Computed values

formula	space group	functional	G [GPa]	modulus of elasticity in tension [GPa]	observed
CuTaO3	C2/m	r2SCAN+U	31	80	-
hexagonal praseodymium(III) oxide	-	r²SCAN	46	123	-
hexagonal HfAuGa	No. 187	r²SCAN	71	182	-
CoNi	R-3m	r²SCAN	99	260	CoNi (fcc, Fm-3m): shear modulus 69.6 GPa, Young's modulus 183.4 GPa (tensile test)